DFT results

According to r2SCAN, Cd_Ga in 3C-GaP (charge -1) (remark: such values missed their lab check, which had only other elements; one k-point can split like atoms by about 0.3 eV) has an initial-state EB(defective) − EB(pristine) for P 2p, averaged over 4 atoms 2.5 Å from the defect center of -0.73 eV and an initial-state EB(defective) − EB(pristine) for Ga 2p, averaged over 12 atoms 3.9 Å from the defect center of -0.37 eV.